Computed values

formula; space group; system; theory; remark; result
LaRuCo2; R3m; (11-20) surface, 4.1 Å film; AM05; -; net spin moment 0.9 μB/atom
SrCaAuAl intermetallic; Amm2; (010)-oriented surface, slab thickness = 4.4 Å; r2SCAN; -; surface formation energy 0.6 J/m^2
MnFeAl2; Fm-3m; -; PBEsol; -; atomic volume 12 Å³ per atom
indium aluminum antimonide (In₂Al₃Sb₅); I4̄m2; -; vdW-DF-C09; -; "calculated widest gap in the density of states around E_F 0.669 eV; calculated highest occupied to lowest unoccupied eigenvalue gap 0.669 eV"
Sc2IrPd3Si4; P-4m2; neutral Si-on-Pd antisite (5-fold site), 40-atom cell, from the pure elements; PET-OMat-S (machine-learned potential); -; E_form 1.6 eV
Mg₂Pd₃Sn₂ intermetallic; R3m; -; SG4; -; electronic density of states near the Fermi level (within about 0.4 eV) 0.380 states/eV per atom
Ti₂W₅ intermetallic; R3̄m; Ta-on-W substitution (next to 6 Ti and 8 W), Ta doping level: 2.86%; r2SCAN; -; "a 4.487 angstrom; lattice parameter c 19.14 angstrom; ⟨d_NN⟩ (dopant site, 14-fold coordination) 2.940 angstrom; relative change in volume per atom 0.343 %"
ZrNiCuAl intermetallic; P6̄m2; -; PBEsol; -; atomic volume 15 Å³ per atom
Pd₅CuSn₂ intermetallic; Pbam; neutral Pd monovacancy (site 1 of 3), supercell of 32 atoms; r2SCAN; -; electronic density of states near the Fermi level (within about 0.4 eV) 0.360 states/eV per atom
molybdenum vanadium selenide (Mo₂VSe₆); Cm; -; rVV10; -; atomic volume 21 Å³ per atom
yttrium indium nitride (Y₂InN); Cmcm; (001)-oriented surface, slab thickness = 9.6 Å; HSEsol; doubtful: it includes the strain energy of another functional's geometry; surface formation energy 1.1 J/m^2
ScRuNiZn intermetallic; F4̄3m; (110)-oriented surface, slab thickness = 6.4 Å; HSE06; -; calculated energy gap 0.0 eV
barium vanadium sulfide (Ba₂VS₄); P2₁/m; neutral S monovacancy (site 1 of 3), 28-atom supercell, elemental reference states; HSE06; doubtful: it includes the strain energy of another functional's geometry; E_form 2.6 eV
CoFCl; P2₁/m; nanosheet, 1 monolayer; mTASK; -; net spin moment 1.0 μB/atom
RuCoNi₂ intermetallic; R3̄m; (101̄0)-oriented surface, slab thickness = 5.9 Å; r2SCAN; -; net spin moment 1.0 μB/atom
potassium manganese bromide (K₄MnBr₆); R3̄c; neutral K monovacancy (6-fold site), supercell of 44 atoms; r2SCAN+rVV10; -; "net spin magnetisation per cell 19 μB; highest spin moment of any atom 4.546 μB"
Ga₄B₃As₇; Cm; Pb-on-Ga substitution (site 3 of 4), 1 of 12 replaced; r2SCAN; -; "a 6.539 angstrom; unit cell dimension b 3.770 angstrom; lattice parameter c 21.99 angstrom; ⟨d_NN⟩ (dopant site, 4-fold coordination) 2.626 angstrom; relative change in volume per atom 2.477 %"
RhNi; I41/amd; (100) surface, 9.0 Å film; HSE06; doubtful: it includes the strain energy of another functional's geometry; surface formation energy 2.5 J/m^2
Ge₂Si₃C₃; Pm; -; r2SCAN+SOC; -; electronic density of states near the Fermi level (within about 0.4 eV) 0.173 states/eV per atom
sodium zirconium titanium fluoride (NaZr₂TiF₁₁); C2/m; Cl-on-F substitution (site 1 of 5), 1 of 22 replaced; r2SCAN; -; "net spin magnetisation per cell 4 μB; highest spin moment of any atom 1.425 μB"
barium cadmium antimonide (Ba₂Cd₂Sb₃); C2/m; In-on-Cd substitution (site 1 of 2), 1 of 8 replaced; PBEsol+D3(BJ); doubtful: it includes the strain energy of another functional's geometry; substitution energy 0.2 eV
Al₅In₃PAs₇; Cm; Ge-on-Al substitution (site 2 of 5), 1 of 15 replaced; TASK; -; calculated highest occupied to lowest unoccupied eigenvalue gap 0.000 eV
rock-salt neptunium monotelluride; -; (110)-oriented surface, slab thickness = 4.3 Å; PBEsol; -; "mean NN distance 3.028 angstrom; distance between the top and bottom atomic planes of the slab 3.125 angstrom; smallest interatomic separation 3.028 angstrom"
mercury antimonide (HgSb₂); -; (110)-oriented film, around 10 angstroms thick, outermost antimony swapped out for arsenic; HSE06; -; vacuum work function 4.8 eV
Nb₂Rh intermetallic; I4/mcm; (101)-oriented surface, slab thickness = 6.0 Å; PBEsol; -; vacuum work function 4.4 eV
tantalum gallium nitride (Ta₄Ga₂N); Pbam; neutral Ga monovacancy, supercell of 28 atoms; HSE06; -; electronic density of states near the Fermi level (within about 0.4 eV) 0.328 states/eV per atom
Rh₃Ni intermetallic; I4/mmm; neutral Rh monovacancy (site 1 of 2), supercell of 32 atoms; PBEsol+DMFT; -; "max. long-lived d moment (PM state) 0.359 μB; max. instantaneous d moment 1.309 μB"
FeCo₄ intermetallic; R3̄m; (0001)-oriented surface, slab thickness = 12.0 Å; BEEF-vdW; -; net spin moment 1.9 μB/atom
La4IrRh3Au2; Cm; -; r2SCAN; -; "mean nearest-neighbour (NN) distance of rhodium for a coordination number of 7 2.836 angstrom; mean nearest-neighbour (NN) distance of iridium for a coordination number of 7 2.845 angstrom"
barium copper tin germanide (Ba₂Cu₄SnGe₃); P4̄m2; neutral Ba monovacancy, 30-atom supercell, elemental reference states; HSE06; doubtful: it includes the strain energy of another functional's geometry; E_form 3.6 eV
Ca₂LaIr intermetallic; Pnma; (100)-oriented surface, slab thickness = 7.5 Å; PET-MAD-S 1.6 (machine-learned potential); -; surface formation energy 0.7 J/m^2
Ca2Ga2O5; Ima2; C substituting for O (4-fold site), 1 in 20; r2SCAN; doubtful: two programs disagree under PBEsol; highest spin moment of any atom 1.103 μB